Calculated properties

| formula | theory | effective isotropic shear modulus μ [GPa] | E (polycrystalline average) [GPa] | effective isotropic Poisson ratio | C11 [GPa] | C12 [GPa] | C13 [GPa] | experimental value |
|---|---|---|---|---|---|---|---|---|
| B1 CTi | HSE06+D3 | 225 | 538 | 0.197 | 623 | 133 | 133 | shear modulus 186 GPa (single crystal, 298 K), Young's modulus 462 GPa (5% porosity), Poisson's ratio 0.19 (face centered cubic), C11 500 GPa (cubic, single crystal, 298 K), C12 113 GPa (cubic, single crystal, 298 K) |